{"compound": "gas-phase dissociative ionization e⁻ + ZrCpBr3 → ZrCpBr2 + Br⁺ + 2 e⁻", "method": "PBE0-D3(BJ)//ωB97X-D3(BJ)", "remark": "not checked against measurements", "thermochemical threshold energy at 0 K [eV]": 15.77}
{"compound": "zinc-blende GeSi", "system": "sodium in an interstitial position (Na(i)), ordered model, charge +1, no free-carrier scattering, 1e20 defects/cm³", "method": "PBEsol (partly with r²SCAN force constants) + T-matrix and Boltzmann transport", "remark": "the same calculation in r2SCAN missed its lab check on dopants that give free carriers; the real, disordered material conducts heat much less well", "lattice thermal conductivity at 200 K [W/(m K)]": 111, "lattice thermal conductivity at 400 K [W/(m K)]": 56.5, "lattice thermal conductivity at 600 K [W/(m K)]": 38.1}
{"compound": "fourth transition state in the aqueous cleavage of the Si-N bond of Si(NH2)3-NH2 (a cluster model of silicon nitride) by water (helped by acetic acid)", "system": "3 further explicit waters, etchant at 1 mol/L, associative path; at this point: Si-N breaks", "method": "B3LYP-D4/C-PCM", "Si-N distance (bond to the leaving group) [Å]": 2.946, "magnitude of the imaginary frequency [cm-1]": 96}
{"compound": "Si-H bond cleavage in SiH2(GeH3)-H (a cluster model of SiGe) by F⁻ in aqueous solution", "system": "3 further explicit waters, etchant at 1 mol/L, associative path", "method": "LC-ωPBE-D3(BJ)/SMD//B3LYP-D4", "remark": "this method missed its lab check", "Gibbs energy barrier at 25 °C (largest rise from the reactants or any minimum reached first) [kJ/mol]": 120.2, "log10 of the Eyring rate per bond in s⁻¹ (25 °C, 1 mol/L of etchant)": -8.3}
{"compound": "wurtzite AlN co-doped with Mg (8.33% of cation sites) and Si (8.33% of cation sites)", "system": "(0001) film at +2% biaxial strain, one quasi-random Al40Mg4Si4N48 cell", "method": "DFT-PBEsol", "remark": "the same calculation in r2SCAN+rVV10 missed its lab check", "optical permittivity perpendicular to c": 4.64, "optical permittivity along c": 4.85}
{"compound": "neutral Cu atom interacting with a neutral Rh atom in vacuum", "system": "lowest electronic state found, spin-unrestricted", "method": "scalar-relativistic r²SCAN", "expectation value of S² (2.2 Å apart)": 2.03}
{"compound": "fcc Cu(111)/hcp Ru(0001)/fcc Cu(111) junction with 4 atomic layers of Ru", "system": "listed from the bottom up, matched at 13:12:13 surface cells, strained by up to 1.8%, each crystal's close-packed rows turned from the last one's by 16° then 16°, the two leads aligned", "method": "LAK + Landauer transport", "remark": "the same calculation in r2SCAN missed its lab check on sharp joins of pure metals; an idealized interface", "specific resistance [fΩ m²]": 1.06, "mean electron reflection probability [%]": 54.1, "Landauer conductance per area [×10¹⁵ S/m²]": 0.5107}
{"compound": "Hf0.5Zr0.5O2 (polar orthorhombic Pca2₁) doped with Co on 9.38% of the cation sublattice and charge-balanced by vacancies on 4.69% of O sites", "system": "stress-free, one quasi-random Zr15Hf14Co3O61 cell, uniform polarization reversal through the tetragonal structure", "method": "HSE06 on r²SCAN+rVV10 geometries", "remark": "not checked against measurements; the reversed state isn't stable", "barrier to reach the tetragonal phase [meV per formula unit]": 7.1}
{"compound": "monoclinic Al7BN8", "space_group": "Cm", "system": "chlorine in an interstitial position (Cl(i)), an ordered alloy", "method": "G₀W₀@r²SCAN + r²SCAN relaxation energies", "remark": "a lower state may be missing; the host's gap may be too narrow; the guest may have taken a host atom's site; not converged with the cell's size; not checked against measurements", "transition level above valence band (+2/+1) [eV]": 1.34}
{"compound": "In-Zn-O in the amorphous phase (In:Zn at. ratio 2:1)", "system": "O vacancy (charge +1; the missing O was bonded to 3 In and 1 Zn; nearest metals In at 1.8 Å, In at 2.2 Å, Zn at 2.2 Å, In at 2.8 Å and In at 3.6 Å)", "method": "HSE06 on r²SCAN geometries", "remark": "not checked against measurements; a learned potential made the glass; it may ionize in a larger cell; this form is never the stable one in HSE06", "standard deviation of the whole ESR pattern from In, Ga and H hyperfine splittings [mT]": 409.8, "standard deviation of the whole ESR pattern from In, Ga and H hyperfine splittings (without the nucleus that adds most) [mT]": 43.8, "participation ratio of the spin (as a share of a cell of about 170 atoms)": 0.048}
{"compound": "transition state for the gas-phase silylation reaction Al(CH3)2Cl + SiHCl3 → Al(SiCl3)(CH3)2 + HCl", "system": "singlet path", "method": "ωB97X-D3(BJ)", "magnitude of the imaginary frequency [cm-1]": 477, "total Hirshfeld charge on the first reactant's atoms [e]": 0.06}
{"compound": "amorphous Ta2O5 with 4.7×10¹⁴ OH/cm²", "system": "reaction [C4H9O3P]H* + MoCl5 → [C4H9O3P]MoCl4* + HCl at a full inhibitor layer of butylphosphonic acid (bound by BuPO3H2 + OH* → PC4H10O3* + H2O; 4.7 per nm²), 1.27 nm² cell, gas at 10 Pa", "method": "transition-state theory on HSE06-D3(BJ)//r²SCAN+rVV10", "remark": "not checked against measurements; an unconfirmed saddle; one patch of a glass that a learned potential made; the slab has a lower form; with estimated vibrations", "log10 of the net rate per site in s⁻¹, ignoring competing reactions (250 °C)": -19.2, "log10 of the net rate per site in s⁻¹, ignoring competing reactions (400 °C)": -14.9, "log10 of the net rate per site in s⁻¹, ignoring competing reactions (550 °C)": -12.1}
{"compound": "Cl-covered Mo(110) (5.4 Cl atoms per nm² on the terrace)", "system": "etch step *MoCl3 + *Cl → MoCl4(g) (the Mo is an adatom, and takes Cl from the terrace), 1.12 nm² cell", "method": "rev-vdW-DF2//r²SCAN+rVV10", "remark": "not checked against measurements; a structure isn't fully relaxed; its electronic state is in doubt", "reaction energy (to the adsorbed products, before desorption) [eV]": -0.34}
{"compound": "Cl⁻ formation from gaseous Y(SiH3)Cl2 by electron-induced ion-pair dissociation, leaving Y(SiH3)Cl⁺", "method": "r²SCAN-D4//ωB97X-D3(BJ)", "remark": "not checked against measurements", "thermochemical threshold energy at 0 K [eV]": 8.11}
{"compound": "an interstitial H2 molecule in amorphous In-Ga-Zn oxide (In:Ga:Zn = 2:2:1)", "system": "mean over sites beside voids, Fermi level at the conduction band minimum, against H2 gas", "method": "DFT-r2SCAN", "remark": "a learned potential made the glass; not checked against measurements", "formation energy (charge 0, where H2 stays whole) [eV]": 0.09}
{"compound": "a-HfO2 with OH coverage of 6.7 nm⁻²", "system": "O atom (bonded to H and C; donating an H bond to O) of intact adsorbed acetic acid, coverage 0.84 per nm²", "method": "PBEsol ΔSCF on r²SCAN+rVV10 geometries", "remark": "its lab check passed, but had no case like this; one small patch, and a learned potential made the glass", "core-level O 1s binding energy (from the vacuum level of the adsorbate-free surface, calibrated to one measured line) [eV]": 538.16, "core-level O 1s binding-energy shift (relative to the substrate's own line) [eV]": 3.64}
{"compound": "gas-phase reaction SiH3(OH) → SiH2 + H2O", "method": "transition-state theory on ωB97M-V//PBE0-D3(BJ)", "remark": "not checked against measurements", "log10 of the high-pressure rate constant in s⁻¹ (200 °C)": -22.9, "log10 of the high-pressure rate constant in s⁻¹ (300 °C)": -16.6, "log10 of the high-pressure rate constant in s⁻¹ (400 °C)": -12.1}
{"compound": "the reaction CHCHCCHCHC* → CHCCHCHC* + CH* on Co(0001)", "method": "harmonic transition-state theory on rev-vdW-DF2", "remark": "this method missed its lab check on barriers", "log10 of the forward rate constant in s⁻¹ (200 °C)": 3.9, "log10 of the forward rate constant in s⁻¹ (300 °C)": 5.5, "log10 of the forward rate constant in s⁻¹ (400 °C)": 6.7, "log10 of the backward rate constant in s⁻¹ (300 °C, per site at unit coverages)": 3.2}
{"compound": "In-Zn-O in the amorphous phase (In:Zn at. ratio 5:1)", "system": "O atom (bonded to 3 In and 1 Zn; 3.01 Å from the defect) at an O vacancy (charge 0; the missing O was bonded to 3 In; nearest metals In at 1.9 Å, In at 2.5 Å, In at 2.5 Å, In at 3.1 Å and In at 3.3 Å)", "method": "DFT-r2SCAN", "remark": "such values missed their lab check; a learned potential made the glass; it may ionize in a larger cell", "quadrupole coupling C_Q of ¹⁷O [MHz]": -2.80, "field-gradient asymmetry η": 0.88}
{"compound": "amorphous In-Ga-Zn oxide (In:Ga:Zn = 3:2:1)", "system": "13 O atoms (those within 4 Å of the defect) at an O vacancy holding one H (charge +1; as H on metal; the missing O was bonded to 2 In and 1 Zn; nearest metals In at 1.9 Å, Zn at 2.3 Å, In at 2.6 Å, Ga at 2.9 Å and Ga at 3.3 Å)", "method": "DFT-r2SCAN", "remark": "not checked against measurements; a learned potential made the glass; includes a lasting rearrangement of the glass; without the cell's charged background, about 0.2 eV higher per unit of positive charge", "mean initial-state O 1s binding-energy shift (relative to the same atoms without the defect) [eV]": 0.35}
{"compound": "melt-quenched amorphous InGaZnO4 (quench rate 3 K/ps)", "system": "H atom (neighbours Zn at 1.66 Å (which has 3 O), Zn at 1.69 Å (3 O); nearest O at 2.65 and 2.87 Å) at an O vacancy holding one H (charge +1; as H on metal; the missing O was bonded to 2 Ga and 2 Zn; nearest metals Zn at 1.6 Å, Zn at 2.2 Å, Ga at 2.3 Å, Ga at 2.6 Å and Ga at 3.5 Å)", "method": "DFT-r2SCAN", "remark": "such values missed their lab check, which had only other elements; a learned potential made the glass", "quadrupole coupling C_Q of ²H [MHz]": 0.048, "field-gradient asymmetry η": 0.86}
{"compound": "interstitial O2 molecule in amorphous In-Ga-Zn oxide (In:Ga:Zn = 4:1:1)", "system": "charge 0, as a triplet O2 molecule, with O bonded to no metal, and O bonded to In at 2.48 Å", "method": "DFT-r2SCAN", "remark": "a learned potential made the glass", "O-O bond length [Å]": 1.217, "highest harmonic wavenumber of the defect's atoms, with the host held [cm-1]": 1472, "mean Bader charge of that O [e]": -0.09}
{"compound": "beta-Si3N4", "space_group": "P63/m", "system": "P on Si's site next to interstitial O, charge 0, spin 1/2, about Cs symmetry", "method": "PBEsol on HSE06 geometries", "net spin on all the N atoms [electrons]": 0.97, "net spin on all the O atoms [electrons]": 0.00, "net spin on all the P atoms [electrons]": 0.00, "net spin on all the Si atoms [electrons]": 0.03}
{"compound": "alpha-quartz SiO2", "space_group": "P3221", "system": "interstitial Fe, net spin 4 μB at charge 0 and 3 μB at charge -1", "method": "DD-r²SCAN", "transition level above valence band (0/-1) [eV]": 8.87, "transition level below conduction band (0/-1) [eV]": 1.71}
{"compound": "the gas-phase dissociative ionization e⁻ + Fe(allyl) → Fe + allyl⁺ + 2 e⁻", "method": "ωB97M-V//ωB97X-D3(BJ)", "remark": "not checked against measurements; a ground state's spin is unsure", "thermochemical threshold energy at 0 K [eV]": 9.10}
{"compound": "unsupported 8-cation-layer (011) slab cleaved from ferroelectric o-ZrO2 (Pca21)", "system": "polar axis c, at +1.5% biaxial strain, bare, faces named by its polarization as cut", "method": "r²SCAN+rVV10", "remark": "not checked against measurements; the film left that phase as it relaxed, and what it became depends on the search", "mean cation Bader charge in cation layer 1 (counted from the polarization's positive face) [e]": 2.62, "mean cation Bader charge in cation layer 2 (counted from the polarization's positive face) [e]": 2.64, "mean cation Bader charge in cation layer 3 (counted from the polarization's positive face) [e]": 2.66, "mean cation Bader charge in cation layer 4 (counted from the polarization's positive face) [e]": 2.66, "mean cation Bader charge in cation layer 5 (counted from the polarization's positive face) [e]": 2.66, "mean cation Bader charge in cation layer 6 (counted from the polarization's positive face) [e]": 2.66}
{"compound": "CH3(ads) → CH2(ads) + H(ads) on HfSi(210) (Si termination, b < c < a setting)", "method": "harmonic transition-state theory on optB88-vdW//rev-vdW-DF2", "remark": "the same calculation in rev-vdW-DF2 missed its lab check on barriers", "log10 of the forward rate constant in s⁻¹ (200 °C)": 5.5, "log10 of the forward rate constant in s⁻¹ (300 °C)": 6.8, "log10 of the forward rate constant in s⁻¹ (400 °C)": 7.8, "log10 of the backward rate constant in s⁻¹ (300 °C, per site at unit coverages)": 4.3}
{"compound": "tetragonal P42/nmc ZrO2 with Y and Ta substituting 6.25% and 6.25% of the cations, respectively", "system": "stress-free, one quasi-random Zr28Y2Ta2O64 cell", "method": "DFT-r2SCAN", "remark": "the same calculation in r2SCAN+rVV10 missed its lab check", "energy relative to the polar Pca21 phase [meV per formula unit]": 19.5}
{"compound": "decomposition of surface-bound CH3CH to surface-bound CH3 and CH on silicon-terminated Mo3Si(110)", "method": "harmonic transition-state theory on r²SCAN+rVV10//rev-vdW-DF2", "remark": "the same calculation in rev-vdW-DF2 missed its lab check on barriers", "log10 of the forward rate constant in s⁻¹ (200 °C)": -1.6, "log10 of the forward rate constant in s⁻¹ (300 °C)": 0.9, "log10 of the forward rate constant in s⁻¹ (400 °C)": 2.7, "log10 of the backward rate constant in s⁻¹ (300 °C, per site at unit coverages)": -0.9}
{"compound": "gaseous C7F8", "system": "name: octafluorotoluene", "method": "B2GP-PLYP-D3(BJ)//ωB97X-D3(BJ)", "vertical ionization energy [eV]": 10.20, "adiabatic ionization energy [eV]": 9.83, "adiabatic electron affinity [eV]": 0.77}
{"compound": "cluster of 6 Cu atoms on Si(100)-(2×1) whose dimers each bear one NH2 group and one H atom, with the NH2 groups confined to one side of the row", "system": "lowest form found, unreacted with the surface", "method": "DFT-PBEsol", "remark": "the same calculation in r2SCAN+rVV10 missed its lab check; an atom lies within the surface; may include a change of the surface itself; includes the cost of raising sunken adatoms to the surface; a larger cell may hold a lower, longer shape; rests on an intact structure that is metastable against reacting with the surface", "energy to detach one atom as an isolated adatom [eV]": 0.56}
{"compound": "the aqueous cleavage of the Si-N bond of Si(NHSiH3)3-NH2 (a cluster model of silicon nitride) by water (helped by H3PO4)", "system": "3 further explicit waters, etchant at 1 mol/L, associative path", "method": "ωB97M-V/SMD//B3LYP-D4", "remark": "this method missed its lab check; ωB97M-V's Si-N barriers are far below those from measured etch rates", "Gibbs energy barrier at 25 °C (largest rise from the reactants or any minimum reached first) [kJ/mol]": 54.0, "log10 of the Eyring rate per bond in s⁻¹ (25 °C, 1 mol/L of etchant)": 3.3}